Rb₃LaSb₂O₆ (P-3m1) / r2SCAN+rVV10 / magnetization M 0.00 μB/atom
Ba₂Si₅N₈(100) (Pmn2₁) / DFT-r2SCAN / specific surface energy 1.76 J m⁻²
CaAl₂Si₆O₁₆ (P1) / a learned potential, at 300 K with vibrations, on a structure that the potential relaxed and DFT didn't / MLIP atomic volume at 300 K with phonon contributions 13.20 Å^3/atom
ordered CdSe₀.₂₅S₀.₇₅ (R3m) / DFT-r2SCAN / magnetization M 0.00 μB/atom